Computed values

With r²SCAN+rVV10, we obtain for I41/amd WB(001) on I41/amd Mo2N(001) a W_sep of 4.66 J/m^2, a d_min (film–substrate) of 2.31 angstrom and a contact potential difference (CPD) of 0.927 eV. With DFT (PBEsol), we obtain for trigonal Ti9C4 (space group #157) (compare: mixture) a V_PBEsol of 13.17 Å³/atom, an E_form at the PBEsol level of -0.595 eV atom⁻¹ and a largest magnetic moment on any atom in GGA-PBEsol of 0.00 μ_B. With r²SCAN+rVV10, we obtain for the Fm-3m TiN(100)/P4/nmm PrOBr(001) interface a d_min (film–substrate) of 2.92 angstrom and a dipole potential step across the interface of -0.215 eV. Calculations on orthorhombic Ta3CoB5(106) surface (space group #38) with DFT (r2SCAN) yield a surface energy γ of 2.51 J/m^2.